the study of a defect (r2SCAN+rVV10, against HSE06's band edges) gives As on Se's site in Sb16Se21S3 in P-1 a defect formation energy E_f (E_F at midgap, most favorable chemical potentials) of 0.56 eV.
the study of a defect (r2SCAN+rVV10, against HSE06's band edges, with one trapped carrier's self-interaction removed) predicts that an interstitial C atom (C(i)) in PrTeI in Pmmn, #59 has a defect formation energy E_f (E_F at midgap, most favorable chemical potentials) of 3.94 eV and a midgap interstitial formation energy E_form relative to the elemental phase of 3.94 eV.
the study of a defect (r2SCAN, against HSE06's band edges, with one trapped carrier's self-interaction removed) predicts that substitutional Li on the Zn site (Li(Zn)) in cation-ordered orthorhombic TiZnN2 has a defect formation energy E_f (E_F at midgap, most favorable chemical potentials) of 1.73 eV.
the study of a defect (r2SCAN+rVV10, against HSE06's band edges, with one trapped carrier's self-interaction removed) gives substitutional Be on the B site (Be(B)) in h-BN a defect formation energy E_f (E_F at midgap, most favorable chemical potentials) of 1.49 eV.
the study of a defect (r2SCAN, against HSE06's band edges) predicts that substitutional Pb on the Te site (Pb(Te)) in BeTe in F-43m, #216 has a defect formation energy E_f (E_F at midgap, most favorable chemical potentials) of 2.83 eV.
the study of a defect (r2SCAN+rVV10, against HSE06's band edges) gives substitutional Mg on the Al site (Mg(Al)) in ordered AlSb0.75As0.25 in P-43m, #215 a defect formation energy E_f (E_F at midgap, most favorable chemical potentials) of 0.42 eV.
the study of a defect (r2SCAN, against HSE06's band edges) gives an interstitial C atom (C(i)) in monoclinic HfO2 a defect formation energy E_f (E_F at midgap, most favorable chemical potentials) of 4.90 eV and a midgap interstitial formation energy E_form relative to the elemental phase of 4.90 eV.
the study of a defect (r2SCAN, against HSE06's band edges) predicts that substitutional Sn on the Bi site (Sn(Bi)) in Bi2O6S in C2/c, #15 has a defect formation energy E_f (E_F at midgap, most favorable chemical potentials) of 1.15 eV.
the study of a defect (r2SCAN, against HSE06's band edges) predicts that an interstitial Cu atom (Cu(i)) in Sn3BaO4 in P-62c, #190 has a defect formation energy E_f (E_F at midgap, most favorable chemical potentials) of 1.51 eV and a midgap interstitial formation energy E_form relative to the elemental phase of 1.51 eV.
the study of a defect (r2SCAN, against HSE06's band edges) gives a native O interstitial (O(i)) in cubic In2O3 a defect formation energy E_f (E_F at midgap, most favorable chemical potentials) of 2.86 eV and a midgap interstitial formation energy E_form relative to the elemental phase of 1.76 eV.
the study of a defect (r2SCAN, against HSE06's band edges) predicts that substitutional Li on the Zn site (Li(Zn)) in orthorhombic SnZnN2 in Pna21, #33 has a defect formation energy E_f (E_F at midgap, most favorable chemical potentials) of 1.86 eV and a defect formation energy E_f (most stable site, E_F at mid-gap, growth conditions favoring the defect) of 1.86 eV.
the study of a defect (r2SCAN, against HSE06's band edges) gives substitutional Fe on the Ge site (Fe(Ge)) in chalcopyrite MgGeP2 a defect formation energy E_f (E_F at midgap, most favorable chemical potentials) of 2.10 eV.